Simulation summary

compound  space group  case  theory  remark  result
grattarolaite (Fe3O3(PO4))  R3m  temperature: 300  DFT (PBEsol)  without scattering by spins  largest eigenvalue of the κ_l tensor at 300 K (Peierls–Boltzmann equation, DFT-PBEsol) 3.27 W m⁻¹ K⁻¹; average lattice thermal conductivity of the isotopically pure crystal at 300 K (BTE, PBEsol) 3.27 W m⁻¹ K⁻¹; phonon thermal conductivity in the a direction at 300 K from the BTE with PBEsol force constants 3.27 W m⁻¹ K⁻¹; BTE-calculated LTC parallel to the b axis at 300 K using the PBEsol functional 3.27 W m⁻¹ K⁻¹; c-axis lattice thermal conductivity at 300 K (BTE, PBEsol) 3.26 W m⁻¹ K⁻¹
Sc3AsTe2  R-3m  -  r2SCAN, for the best-conducting or the mean polarisation  above a zero of ε1 at 1.41 eV that is too damped to count  lowest plasmon excitation energy (polarization-averaged or polarized along the best-conducting direction) 16.95 eV
CuInGeSe4  I-4  -  r2SCAN+rVV10  -  lowest optical phonon frequency at Γ 65 cm⁻¹; maximum phonon frequency ω_max 281.9 cm⁻¹
TaSc2C2  P3m1  -  r2SCAN meta-GGA  -  cell volume per atom 15 Å3/atom
A15 V3Ir  Pm-3n  -  Meep, on r2SCAN  -  contrast for dense lines and spaces on the mask 92.0 %; two-pitch best-focus delta of the mask 10.5 nm
AlHg2AgS4  I-42m  -  a thermal average over PBEsol's bands (fitted to HSE06's, with spin-orbit coupling)  -  HSE06 conductivity effective mass of electrons 0.179 m_0
Ga2V3N(211)  P4132  -  r2SCAN meta-GGA  -  workfunction 3.9 eV
M6C-type Fe3W3C  -  -  r2SCAN meta-GGA  -  width of the photon-energy range with indefinite permittivity 0.00 eV; C* value in CIELAB colour space 3; CIE L* 81; a* (redness/greenness) -1; b* (yellowness/blueness) 3; lowest of the three principal plasma energies 2.60 eV
Bi2Sr3O  Pbam  -  r2SCAN meta-GGA  -  magnetic moment 0.0 μB/atom
PuPd6NaO8  Pm-3  -  r2SCAN meta-GGA  -  magnetic moment 0.3 μB/atom
LiNb3O8  P21/c  temperature: 300  HSE06 hybrid DFT  -  phonon thermal conductivity along c at 300 K from Boltzmann transport calculations with the HSE06 hybrid functional 2.14 W m⁻¹ K⁻¹
AlGa3P4  I-42m  -  r2SCAN meta-GGA  -  modulus of rigidity (G) 56 GPa; E 139 GPa
LiSnF3  P21/c  -  r2SCAN+rVV10  -  cell volume per atom 14 Å3/atom
Li2MgSnS4  I-4  -  HSE06 hybrid DFT  -  HSE06 BTE lattice thermal conductivity κ_L in the best-conducting direction at 300 K 11.05 W m⁻¹ K⁻¹
NiInSb  F-43m  (210) surface, no spin  DFT-LDA  -  workfunction 4.6 eV
Ti2Sc2O7(021)  C2/m  -  r2SCAN+U+rVV10  -  surface energy γ 1.2 J/m²